Calculated properties

crystal & space group & case & theory & remark & result \\
\hline
NiPd2VGe2 & P-4m2 & - & MACE-MPA-0 (machine-learned potential) & without LO-TO splitting & ω_max(Γ) 260 1/cm \\
InSr3O & Pm-3m & Ga_In center, 1 in every 8 substituted & r²SCAN & - & a 5.194 angstrom; avg. dopant–NN distance (12 neighbors) 3.649 angstrom; change in average atomic volume -0.548 % \\
tetragonal perovskite RuSrO3 & I4/mcm & Si_O center (6-fold site), 1 in every 24 substituted & BEEF-vdW & doubtful: it includes the strain energy of another functional's geometry & substitution energy E_sub 5.53 eV \\
Sc6BSe5 & C2/m & neutral V_Se center (site 3 of 3), 36 atoms per supercell, pure elements as reference & DFT-LDA & doubtful: it includes the strain energy of another functional's geometry & E_form 4.44 eV \\
epsilon-TaN & P-62m & Na_Ta center (6-fold site), 1 in every 18 substituted & GGA-PBEsol & - & substitution energy E_sub 3.19 eV \\
Cu3Zr & C2/m & neutral B_i center, 36-site supercell, μ_Cu at the Cu-rich limit & SevenNet-0 (machine-learned potential) & - & E_form 0.18 eV \\
NbWSe4 & Pmma & - & r2SCAN+D3(BJ) & - & bulk modulus B0 51 GPa \\
AgNb3O8 & Cm & S substituting for O (site 7 of 8), 4.17% S & HSE & - & a 13.25 angstrom; lattice constant b 3.853 angstrom; lattice parameter c 7.320 angstrom; avg. dopant–NN distance (3 neighbors) 2.438 angstrom; change in average atomic volume 3.291 % \\
Ga2Ca3P4 & C2/c & Pb_Ga center, 12.5% Pb doping & HISS & - & calculated electronic gap between occupied and empty levels 0.623 eV; total magnetic moment per cell 1 Bohr magnetons; maximum spin magnetic moment on a single atom 0.120 Bohr magnetons \\
Ni4PtMo & F-43m & Cu_Ni center, 1 in every 16 substituted & r²SCAN & - & near-Fermi-level density of states (DOS, window half-width ≈ 0.4 eV) 0.958 states/eV per atom \\
TiSnO3 & - & neutral V_Ti center in a sheet, 30-atom simulation cell & r²SCAN & doubtful & IP 5.94 eV \\
Cu3NiPt2(100) surface & C2/m & 3.9 Å thick film & GGA-PBEsol & - & work function φ 5.09 eV \\
Pt7Rh2(10-10) surface & P-31m & 8.2 Å thick film & r²SCAN & - & near-Fermi-level density of states (DOS, window half-width ≈ 0.2 eV) 1.814 states/eV per atom \\
Sn3Nb2Zr3 & P63/mcm & neutral Sn_i center, 32 atoms per supercell, pure elements as reference & HSE & doubtful: it includes the strain energy of another functional's geometry & E_form -0.06 eV \\
MnCr2TaO8 & Cmmm & (010) surface, 9.6 Å film & DFT-LDA & not the ground state; doubtful: it includes the strain energy of another functional's geometry & surface energy 1.14 J/m^2 \\
MgPbGeSnSe4 & Imma & - & GGA-PBEsol & doubtful: the cell and its end members may not have kept one structure & MgPb2SnSe4–MgGe2SnSe4 mixing energy (Cmmm endmembers as reference) 21.95 meV/atom \\
CoBaO3(010) surface & Cmcm & 9.6 Å thick film & CHGNet 0.3.0 (machine-learned potential) & - & surface energy 0.42 J/m^2 \\
HMnOCl & Cmc21 & Zn_Mn center, 1 in every 8 substituted & HSE & - & substitution energy E_sub 1.12 eV \\
GaIn2PAs2 & P3m1 & neutral V_Ga center (next to 3 As and 1 P), 48 atoms per supercell, pure elements as reference & GGA-PBEsol & doubtful & E_form 3.38 eV \\
Fe2ZrBa3O9 & P-3m1 & S_O center (next to 2 Fe), 11.1% S doping & mBJ & - & total magnetic moment per cell 8.043 Bohr magnetons; maximum spin magnetic moment on a single atom 3.562 Bohr magnetons \\
AuIn3Sr4N4 & I4mm & - & r²SCAN & - & ρ 6.513 g/cm³; average distance from each atom to its closest neighbor 2.248 angstrom; a 5.374 angstrom; lattice parameter c 16.74 angstrom; average nearest-neighbor distance for indium atoms 2.065 angstrom; average nearest-neighbor distance for gold atoms 2.103 angstrom \\
Al2W & Fmmm & - & r²SCAN & - & near-Fermi-level density of states (DOS, window half-width ≈ 0.4 eV) 0.739 states/eV per atom \\
GaNi5Se2 & I4/mmm & - & HISS & - & near-Fermi-level density of states (DOS, window half-width ≈ 0.2 eV) 0.307 states/eV per atom \\
Ga4Mo7TaC4 & Aem2 & far configuration & r²SCAN & - & d_min(Ta–Ta) 5.167 angstrom \\